{"compound": "(0001)-oriented MoPd2 surface", "space_group": "#166", "system": "film 13.5 angstroms in thickness", "method": "GGA-PBEsol", "calculated band gap [eV]": 0.0}